vdW-DF3-opt2 run on CaSnS₂ [P4/mmm, #123] (remark: doubtful) finished: energy relative to the P21/m structure = -18.83 meV/atom